First-principles data

INpO<sub>5</sub> in Pna2<sub>1</sub> was studied in r2SCAN meta-GGA, where its E(VB) − E(VB−1) in the spin channel of the valence-band maximum equals 0.00 eV and its depth of the opposite-spin valence-band top below the VBM equals 1.48 eV.

Ni<sub>2</sub>(SO<sub>4</sub>)<sub>3</sub> (nickelic sulfate) in R-3 was studied in r2SCAN+U, where its E(VB) − E(VB−1) in the spin channel of the valence-band maximum equals 0.00 eV.

Within r2SCAN+rVV10, CeTe<sub>6</sub>Tl<sub>9</sub> in I4/m is found to have an E(VB) − E(VB−1) in the spin channel of the valence-band maximum of 0.03 eV and a depth of the opposite-spin valence-band top below the VBM of 0.04 eV.

Within r2SCAN+U, NbVO4 in C2/c is found to have an E(VB) − E(VB−1) in the spin channel of the valence-band maximum of 0.10 eV.

AlCoLi<sub>4</sub>O<sub>6</sub> in C2 was studied in r2SCAN+U, where its E(VB) − E(VB−1) in the spin channel of the valence-band maximum equals 0.12 eV.

Within r2SCAN+U, Ba<sub>3</sub>NiO<sub>9</sub>RuSb in P-3m1 is found to have an E(VB) − E(VB−1) in the spin channel of the valence-band maximum of 0.15 eV.

KFe(SO<sub>4</sub>)<sub>2</sub> (ferric potassium sulfate) in P-3 was studied in r2SCAN+U, where its E(VB) − E(VB−1) in the spin channel of the valence-band maximum equals 0.00 eV.

Ce<sub>3</sub>Cs<sub>4</sub>LaS<sub>8</sub> in R-3m was studied in r2SCAN+rVV10, where its E(VB) − E(VB−1) in the spin channel of the valence-band maximum equals 0.00 eV and its depth of the opposite-spin valence-band top below the VBM equals 2.04 eV.

Within r2SCAN+U, NiSO<sub>4</sub>·H<sub>2</sub>O in C2/c is found to have an E(VB) − E(VB−1) in the spin channel of the valence-band maximum of 0.15 eV.

BaEr<sub>2</sub>NiO<sub>5</sub> in Immm was studied in r2SCAN+U, where its E(VB) − E(VB−1) in the spin channel of the valence-band maximum equals 0.41 eV.

FeGe<sub>2</sub>NaO<sub>6</sub> pyroxene was studied in r2SCAN+U, where its E(VB) − E(VB−1) in the spin channel of the valence-band maximum equals 0.00 eV.

Within r2SCAN+U+rVV10, CdCl<sub>5</sub>MnRb in C2/c is found to have an E(VB) − E(VB−1) in the spin channel of the valence-band maximum of 0.03 eV.